Computed values

## amorphous In-Zn oxide (In:Zn = 5:1), In atom (with a share of the trapped electrons; neighbours O at 2.16, 2.26, 2.26 and 2.37 Å; H at 2.21 Å; nearest metal In at 2.77 Å; 1.86 Å from the defect) at an O vacancy holding one H (charge -1; as H on metal; the missing O was bonded to 4 In; nearest metals In at 1.9 Å, In at 2.0 Å, In at 2.3 Å, In at 2.9 Å and Zn at 3.7 Å)
r²SCAN ΔSCF results
remark: not checked against measurements; a learned potential made the glass; it may ionize in a larger cell; metals trap two of the electrons, and in HSE06 such forms are almost never as stable as charge +1; without the cell's charged background, about 0.2 eV higher per unit of positive charge
core-level In 3d binding-energy shift (relative to its element's mean in the defect-free film): -0.20 eV

## amorphous In-Zn oxide (In:Zn = 2:1), In atom (with a share of the trapped electrons; neighbours O at 2.11, 2.13 and 2.25 Å; nearest metal In at 2.80 Å; 1.73 Å from the defect) at an O vacancy (charge 0; the missing O was bonded to 3 In; nearest metals In at 1.7 Å, In at 2.3 Å, In at 2.5 Å, In at 3.0 Å and In at 3.2 Å)
HSE06 ΔSCF on r²SCAN geometries results
remark: not checked against measurements; a learned potential made the glass; the structure isn't a minimum in HSE06
core-level In 3d binding-energy shift (relative to its element's mean in the defect-free film): -0.06 eV

## In-Ga-O in the amorphous phase (In:Ga at. ratio 2:1), In atom (neighbours O at 2.14, 2.17, 2.19, 2.23, 2.30 and 2.34 Å; nearest metal In at 3.10 Å; 2.68 Å from the defect) at interstitial H (charge +1; as a hydroxyl; nearest metals In at 2.4 Å, In at 2.4 Å, In at 2.7 Å, Ga at 2.7 Å and Ga at 2.9 Å)
r²SCAN ΔSCF results
remark: not checked against measurements; a learned potential made the glass; without the cell's charged background, about 0.2 eV higher per unit of positive charge
core-level In 3d binding-energy shift (relative to its element's mean in the defect-free film): 0.26 eV

## amorphous In-Ga-Zn-O (In:Ga:Zn = 2:1:1), In atom (neighbours O at 2.07, 2.11, 2.11, 2.18 and 2.31 Å; nearest metal In at 3.27 Å; 2.18 Å from the defect) at an O vacancy (charge +2; the missing O was bonded to 3 In and 1 Zn; nearest metals In at 2.2 Å, In at 2.4 Å, In at 2.4 Å, Zn at 2.9 Å and Ga at 3.5 Å)
LAK ΔSCF on r²SCAN geometries results
remark: not checked against measurements; a learned potential made the glass; includes a lasting rearrangement of the glass; without the cell's charged background, about 0.2 eV higher per unit of positive charge
core-level In 3d binding-energy shift (relative to its element's mean in the defect-free film): 0.31 eV

## In-Ga-O in the amorphous phase (In:Ga at. ratio 1:5), In atom (neighbours O at 2.05, 2.11, 2.14, 2.14, 2.25 and 2.48 Å; nearest metal Ga at 3.11 Å), pristine structure from quench run 6
LAK ΔSCF on r²SCAN geometries results
remark: not checked against measurements; a learned potential made the glass
core-level In 3d binding-energy shift (relative to its element's mean in the defect-free film): 0.05 eV

## amorphous In-Ga-Zn-O (In:Ga:Zn = 4:1:1), In atom (neighbours O at 2.17, 2.21, 2.24, 2.25 and 2.26 Å; H at 1.85 Å; nearest metal Ga at 3.20 Å; 1.85 Å from the defect) at an O vacancy with one H 3.7 Å away (charge -1; as H on metal; the missing O was bonded to 4 In; the metals nearest to the vacant site are Ga at 1.7 Å, In at 1.7 Å, In at 1.8 Å, In at 3.2 Å and Zn at 3.6 Å)
r²SCAN ΔSCF results
remark: not checked against measurements; a learned potential made the glass; it may ionize in a larger cell; metals trap two of the electrons, and in HSE06 such forms are almost never as stable as charge +1; without the cell's charged background, about 0.2 eV higher per unit of positive charge
core-level In 3d binding-energy shift (relative to its element's mean in the defect-free film): -0.07 eV

## glassy In₂O₃, In atom (neighbours O at 2.08, 2.19, 2.20, 2.24 and 2.29 Å; H at 1.90 Å; nearest metal In at 3.18 Å; 1.9 Å from the defect) at interstitial H (charge -1; as H on metal; nearest metals In at 1.9 Å, In at 2.0 Å, In at 2.9 Å, In at 3.3 Å and In at 3.4 Å)
HSE06 ΔSCF on r²SCAN geometries results
remark: not checked against measurements; a learned potential made the glass; the structure isn't a minimum in HSE06; usually not the lowest form at this charge; without the cell's charged background, about 0.2 eV higher per unit of positive charge
core-level In 3d binding-energy shift (relative to its element's mean in the defect-free film): -0.24 eV

## amorphous In-Ga oxide (In:Ga = 3:1), In atom (neighbours O at 2.05, 2.10, 2.11, 2.12 and 2.32 Å; nearest metal In at 3.08 Å; 2.45 Å from the defect) at an O vacancy (charge +2; the missing O was bonded to 2 In and 1 Ga; nearest metals Ga at 2.3 Å, In at 2.5 Å, In at 2.5 Å, Ga at 2.6 Å and In at 2.9 Å)
r²SCAN ΔSCF results
remark: not checked against measurements; a learned potential made the glass; without the cell's charged background, about 0.2 eV higher per unit of positive charge
core-level In 3d binding-energy shift (relative to its element's mean in the defect-free film): 0.79 eV

## In-Ga-O in the amorphous phase (In:Ga at. ratio 1:2), In atom (with a share of the trapped electrons; neighbours O at 2.11, 2.23, 2.27 and 2.30 Å; nearest metal In at 2.82 Å; 4.13 Å from the defect) at interstitial H (charge -1; as a hydroxyl; nearest metals Ga at 2.5 Å, Ga at 2.6 Å, In at 2.7 Å, In at 3.2 Å and Ga at 3.2 Å)
LAK ΔSCF on r²SCAN geometries results
remark: not checked against measurements; a learned potential made the glass; metals trap two of the electrons, and in HSE06 such forms are almost never as stable as charge +1; without the cell's charged background, about 0.2 eV higher per unit of positive charge
core-level In 3d binding-energy shift (relative to its element's mean in the defect-free film): -0.38 eV

## low-density amorphous InGaZnO₄ (4.75 g/cm³), In atom (with a share of the trapped electrons; neighbours O at 2.11, 2.15, 2.15 and 2.17 Å; nearest metal Ga at 3.03 Å; 2.01 Å from the defect) at an O vacancy (charge 0; the missing O was bonded to 2 In and 1 Ga; nearest metals Ga at 1.4 Å, In at 2.0 Å, In at 2.0 Å, Ga at 3.1 Å and Zn at 3.1 Å)
LAK ΔSCF on r²SCAN geometries results
remark: not checked against measurements; a learned potential made the glass
core-level In 3d binding-energy shift (relative to its element's mean in the defect-free film): -0.58 eV

## amorphous In-Ga-Zn-O (In:Ga:Zn = 1:4:1), In atom (with a share of the trapped electrons; neighbours O at 2.05, 2.14, 2.34 and 2.41 Å; nearest metal Ga at 2.78 Å; 1.84 Å from the defect) at an O vacancy (charge 0; the missing O was bonded to 3 In and 1 Ga; nearest metals Ga at 1.6 Å, In at 1.8 Å, In at 2.6 Å, In at 2.7 Å and Ga at 3.2 Å)
HSE06 ΔSCF on r²SCAN geometries results
remark: not checked against measurements; a learned potential made the glass
core-level In 3d binding-energy shift (relative to its element's mean in the defect-free film): 0.11 eV

## amorphous In-Ga-Zn-O (In:Ga:Zn = 3:1:1), metal with a share of the trapped electrons at interstitial H (charge -1; with two electrons trapped on metals)
HSE06 ΔSCF on r²SCAN geometries results
remark: not checked against measurements; a learned potential made the glass; without the cell's charged background, about 0.2 eV higher per unit of positive charge; most sites may ionize in a larger cell; some sites aren't minima in HSE06; most sites include a lasting rearrangement of the glass; most sites are probably less stable than at charge +1
core-level In 3d binding-energy shift (relative to its element's mean in the defect-free film, mean over 38 sites where that is In): -0.42 eV
core-level In 3d binding-energy shift (relative to its element's mean in the defect-free film, lowest of 38 sites where that is In): -1.24 eV
core-level In 3d binding-energy shift (relative to its element's mean in the defect-free film, highest of 38 sites where that is In): 0.10 eV
core-level In 3d binding-energy shift (relative to its element's mean in the defect-free film, mean over the 13 sites where it's bonded to 3 O): -0.37 eV
core-level In 3d binding-energy shift (relative to its element's mean in the defect-free film, mean over the 16 sites where it's bonded to 4 O): -0.51 eV
core-level In 3d binding-energy shift (relative to its element's mean in the defect-free film, mean over the 9 sites where it's bonded to 5 O): -0.36 eV

## amorphous In-Ga-Zn-O (In:Ga:Zn = 2:3:1), In atom (with a share of the trapped electrons; neighbours O at 2.12, 2.18, 2.25 and 2.54 Å; nearest metal Zn at 3.33 Å; 2.82 Å from the defect) at interstitial H (charge -1; as a hydroxyl; nearest metals Ga at 2.3 Å, In at 2.7 Å, In at 2.8 Å, In at 3.1 Å and Ga at 3.2 Å)
r²SCAN ΔSCF results
remark: not checked against measurements; a learned potential made the glass; it may ionize in a larger cell; metals trap two of the electrons, and in HSE06 such forms are almost never as stable as charge +1; without the cell's charged background, about 0.2 eV higher per unit of positive charge
core-level In 3d binding-energy shift (relative to its element's mean in the defect-free film): -1.33 eV

## amorphous In-Ga-Zn-O (In:Ga:Zn = 3:1:2), In atom (with a share of the trapped electrons; neighbours O at 2.15, 2.16, 2.22 and 2.22 Å; nearest metal In at 2.73 Å; 2.15 Å from the defect) at an O vacancy holding one H (charge -1; as H on metal; the missing O was bonded to 3 In and 1 Ga; nearest metals In at 2.0 Å, Ga at 2.1 Å, In at 2.2 Å, In at 2.2 Å and Zn at 3.3 Å)
LAK ΔSCF on r²SCAN geometries results
remark: not checked against measurements; a learned potential made the glass; it may ionize in a larger cell; metals trap two of the electrons, and in HSE06 such forms are almost never as stable as charge +1; without the cell's charged background, about 0.2 eV higher per unit of positive charge
core-level In 3d binding-energy shift (relative to its element's mean in the defect-free film): -0.50 eV

## In-Zn-O in the amorphous phase (In:Zn at. ratio 1:3), In atom (with a share of the trapped electrons; neighbours O at 2.15, 2.15, 2.23 and 2.34 Å; nearest metal Zn at 2.70 Å; 2.08 Å from the defect) at an O vacancy (charge 0; the missing O was bonded to 2 In and 1 Zn; nearest metals Zn at 1.2 Å, In at 1.9 Å, In at 2.1 Å, Zn at 3.2 Å and Zn at 3.4 Å)
LAK ΔSCF on r²SCAN geometries results
remark: not checked against measurements; a learned potential made the glass
core-level In 3d binding-energy shift (relative to its element's mean in the defect-free film): -0.15 eV